Q: What does DFT-PBEsol give for tetragonal LaNbO4?
A: The lattice constant a is 5.368 Å, the lattice constant c is 11.49 Å, the density is 5.937 g/cm³, the mean distance to the nearest neighbour is 1.969 Å and the mean distance from La to its 8 nearest neighbours is 2.483 Å.
Experimentally, LaNbO4 (monoclinic, C2/c) has a density of 5.906 g/cm³ (powder, X-ray density, XRD unit cell).

Q: What does DFT-PBE give for monoclinic Hf3Zr2C2N3 (space group Cm, no. 8)?
A: The lattice constant a is 10.80 Å, the lattice constant b is 3.258 Å and the lattice constant c is 7.991 Å.

Q: What does DFT (r2SCAN) give for a substitutional zinc impurity at the aluminum site (next to 8 Al and 4 W) in tetragonal NbWAl6 (space group P4/mmm, no. 123) (with 2.08% zinc)?
A: The lattice constant a is 3.817 Å, the lattice constant c is 8.400 Å, the mean distance from the doped site to its 12 nearest neighbours is 2.787 Å and the change in volume per atom is -0.104 %.

Q: What does DFT-PBE give for a substitutional lead impurity at the indium site (site 4 of 4) in trigonal In2GaN3 (space group P3m1, no. 156) (with 8.33% lead)?
A: The lattice constant a is 3.470 Å, the lattice constant c is 17.06 Å, the mean distance from the doped site to its 4 nearest neighbours is 2.236 Å and the change in volume per atom is 1.169 %.

Task: estimate the DFT-PBEsol result for a substitutional vanadium impurity at the germanium site (next to 2 S and 2 Se) in monoclinic Ge2SSe3 (space group C2, no. 5) (1-in-12 replacement).
Answer: lattice constant a 8.042 Å, lattice constant b 9.599 Å, lattice constant c 8.029 Å, mean distance from the doped site to its 4 nearest neighbours 2.252 Å and change in volume per atom -0.614 %

Q: What does DFT-PBE give for Mg substituting for Al in Al4Sb2AsP (space group P-42m) (1 in 16)?
A: The lattice constant a is 5.888 Å, the lattice constant c is 6.027 Å, the mean distance from the doped site to its 4 nearest neighbours is 2.677 Å and the change in volume per atom is 0.606 %.

Task: estimate the DFT-PBEsol result for MgS (space group P63mc).
Answer: lattice constant a 4.001 Å and lattice constant c 26.01 Å

Task: estimate the DFT-PBEsol result for Au substituting for Pd in Mg2Pd3O8 (space group P63mc) (1 in 6).
Answer: lattice constant a 6.145 Å, lattice constant c 9.005 Å, mean distance from the doped site to its 6 nearest neighbours 2.113 Å and change in volume per atom 1.332 %